Computed values

Q: What does HSE06 on r2SCAN+rVV10 geometries give for Pb-substituted perovskite CaTiO3 (6 Pb on Ca sites per 8 formula units) (one quasi-random cell, stress-free, space group Pmm2) (remark: not checked against measurements; functionals give different forms of the perovskite cell)?
A: The computed VBM–CBM gap is 3.25 eV.

Task: estimate the HSE06 on r2SCAN+rVV10 geometries result for Hf0.5Zr0.5O2:(Ba,W) in the polar Pca2₁ phase, on 3.12% and 3.12% of cation sites respectively (stress-free, one quasi-random Hf15Zr15BaWO64 cell, lowest unconstrained path found for polarization reversal in 32 formula units).
Answer: computed VBM–CBM gap (at the transition state) 4.30 eV